Calculated properties

Calculations on YNi2Ge in P63/mmc with HSE06 yield an average DOS within approximately ±0.2 eV of the Fermi level of 0.473 states/eV per atom.
Calculations on a (11-20)-oriented trigonal intermetallic Co2PtNiCu4 surface in No. 156 (5.1-Å-thick slab) with PBEsol yield an average DOS within approximately ±0.2 eV of the Fermi level of 1.003 states/eV per atom, a spin polarization near the Fermi level of -61.28 % and a max. atomic spin moment ms of 1.836 μB.
Calculations on V4Mo3 in R-3m with PBEsol yield an average DOS within approximately ±0.2 eV of the Fermi level of 0.847 states/eV per atom, a Voigt–Reuss–Hill shear modulus of 68.83 GPa, a Hill-averaged Young's modulus of 188.0 GPa, an elastic stiffness coefficient c11 of 318.2 GPa, an elastic stiffness coefficient c12 of 183.2 GPa and an elastic stiffness coefficient c13 of 198.2 GPa.
With BLYP, we obtain for a (100)-oriented tetragonal lanthanum copper cobalt phosphide LaCuCoP2 surface in No. 119 (5.9-Å-thick slab) an average DOS within approximately ±0.2 eV of the Fermi level of 0.682 states/eV per atom, a spin polarization near the Fermi level of -3.39 % and a max. atomic spin moment ms of 0.786 μB.
Calculations on a (110)-oriented tetragonal intermetallic SrCa2Zn3 surface in No. 123 (10.4-Å-thick slab) with r²SCAN+rVV10 yield an average DOS within approximately ±0.2 eV of the Fermi level of 0.844 states/eV per atom.
Calculations on a film with its surfaces parallel to the (100) planes of intermetallic Ti2Pt (around 8 angstroms thick, outermost platinum swapped out for copper) with HSE06 yield an average DOS within approximately ±0.2 eV of the Fermi level of 0.744 states/eV per atom.
Calculations on the (100) surface of CaY3Zr2N6 in C2/m (21.3 Å film) with MS-PBEl yield an average DOS within approximately ±0.2 eV of the Fermi level of 0.137 states/eV per atom.
With HSE06, we obtain for a (010)-oriented orthorhombic intermetallic Y2IrNi surface in No. 38 (7.7-Å-thick slab) an average DOS within approximately ±0.2 eV of the Fermi level of 0.421 states/eV per atom.
Calculations on a (001)-oriented monoclinic zirconium cobalt germanide Zr2CoGe surface in No. 11 (20.6-Å-thick slab) with HSE06 yield an average DOS within approximately ±0.2 eV of the Fermi level of 0.620 states/eV per atom.
With r2SCAN, we obtain for a (010)-oriented monoclinic manganese rhenium oxide Mn3ReO6 surface in No. 14 (7.8-Å-thick slab) (remark: not the ground state; doubtful) an average DOS within approximately ±0.2 eV of the Fermi level of 0.194 states/eV per atom and a spin polarization near the Fermi level of -93.78 %.
Calculations on a (001)-oriented orthorhombic intermetallic Hf5NbRu6 surface in No. 71 (13.6-Å-thick slab) with HSE06 yield an average DOS within approximately ±0.2 eV of the Fermi level of 0.401 states/eV per atom.
With HSE06, we obtain for the (100) surface of RaMnSbF in P4/nmm (9.0 Å film) (remark: not the ground state) an average DOS within approximately ±0.2 eV of the Fermi level of 0.242 states/eV per atom, a spin polarization near the Fermi level of 91.78 % and a max. atomic spin moment ms of 4.094 μB.
Calculations on monoclinic yttrium zirconium selenide YZrSe3 in No. 11 with HSE06 yield an average DOS within approximately ±0.2 eV of the Fermi level of 0.497 states/eV per atom.
With N12, we obtain for tetragonal intermetallic Sc2NbZn in No. 123 an average DOS within approximately ±0.2 eV of the Fermi level of 0.955 states/eV per atom and an average electron speed at the Fermi level of 2.608 10⁵ m/s.
With LDA, we obtain for a (110)-oriented tetragonal intermetallic Ni2AgAl3 surface in No. 123 (4.1-Å-thick slab) (remark: doubtful) an average DOS within approximately ±0.2 eV of the Fermi level of 0.492 states/eV per atom.
With PBEsol, we obtain for a (10-11)-oriented hexagonal cobalt germanide Co5Ge3 surface in No. 193 (5.6-Å-thick slab) an average DOS within approximately ±0.2 eV of the Fermi level of 1.159 states/eV per atom, a spin polarization near the Fermi level of -44.74 % and a max. atomic spin moment ms of 1.384 μB.
With rev-vdW-DF2, we obtain for a (10-10)-oriented hexagonal intermetallic Zr3Ir2RhGa3 surface in No. 189 (18.6-Å-thick slab) (remark: doubtful) an average DOS within approximately ±0.2 eV of the Fermi level of 0.589 states/eV per atom.
With HSE12s, we obtain for a (311)-oriented cubic intermetallic BaBi3 surface in No. 221 (9.1-Å-thick slab) (remark: doubtful) an average DOS within approximately ±0.2 eV of the Fermi level of 0.358 states/eV per atom.
Calculations on a (100)-oriented tetragonal iron silicide Fe7Si surface in No. 139 (3.9-Å-thick slab) with HSE06 yield an average DOS within approximately ±0.2 eV of the Fermi level of 0.399 states/eV per atom, a spin polarization near the Fermi level of -34.45 % and a max. atomic spin moment ms of 3.108 μB.
With PBEsol, we obtain for trigonal intermetallic PdCuSn2 in No. 164 an average DOS within approximately ±0.2 eV of the Fermi level of 0.335 states/eV per atom, an average electron speed at the Fermi level of 10.08 10⁵ m/s, a Voigt–Reuss–Hill shear modulus of 34.93 GPa, a Hill-averaged Young's modulus of 94.44 GPa, an elastic stiffness coefficient c11 of 133.7 GPa and an elastic stiffness coefficient c12 of 98.49 GPa.
With PBEsol, we obtain for a (11-20)-oriented trigonal ordered Sr0.25Ca0.75Cu surface in No. 156 (6.2-Å-thick slab) (remark: doubtful) an average DOS within approximately ±0.2 eV of the Fermi level of 0.659 states/eV per atom.
Calculations on hexagonal barium copper silicide BaCuSi in No. 187 with r2SCAN yield an average DOS within approximately ±0.2 eV of the Fermi level of 0.718 states/eV per atom and an average electron speed at the Fermi level of 3.984 10⁵ m/s.
With PBEsol, we obtain for a (110)-oriented cubic intermetallic ScHfCuGa surface in No. 216 (9.2-Å-thick slab) an average DOS within approximately ±0.2 eV of the Fermi level of 0.920 states/eV per atom and a max. atomic spin moment ms of 0.000 μB.
With HSE06, we obtain for a (110)-oriented orthorhombic intermetallic PdZn5 surface in No. 38 (4.6-Å-thick slab) (remark: doubtful) an average DOS within approximately ±0.2 eV of the Fermi level of 0.288 states/eV per atom.
With PBEsol, we obtain for tetragonal intermetallic Lu2Cu2In in No. 127 an average DOS within approximately ±0.2 eV of the Fermi level of 0.704 states/eV per atom.
With PBEsol, we obtain for a (11-20)-oriented rhombohedral intermetallic BaPdInGa surface in No. 160 (6.7-Å-thick slab) (remark: doubtful) an average DOS within approximately ±0.2 eV of the Fermi level of 0.717 states/eV per atom.
Calculations on a (110)-oriented cubic intermetallic CoAgAl2 surface in No. 225 (4.2-Å-thick slab) with PBEsol yield an average DOS within approximately ±0.2 eV of the Fermi level of 0.863 states/eV per atom.
With HISS, we obtain for a (100)-oriented tetragonal nickel germanide Ni3Ge surface in No. 139 (9.0-Å-thick slab) an average DOS within approximately ±0.2 eV of the Fermi level of 0.358 states/eV per atom.
With vdW-DF, we obtain for rhombohedral AuLaSTe in No. 166 an average DOS within approximately ±0.2 eV of the Fermi level of 0.028 states/eV per atom.
With PBEsol, we obtain for the (100) surface of Mg5Ga4Al4 in I4/m (7.7 Å film) (remark: doubtful) an average DOS within approximately ±0.2 eV of the Fermi level of 0.388 states/eV per atom.
Calculations on a two-dimensional crystal of monoclinic NbS4Te2W2 in No. 8 (2L) with rVV10 yield an average DOS within approximately ±0.2 eV of the Fermi level of 0.428 states/eV per atom.
Calculations on orthorhombic intermetallic Nb2Pt3 in No. 71 with rev-vdW-DF2 yield an average DOS within approximately ±0.2 eV of the Fermi level of 0.594 states/eV per atom.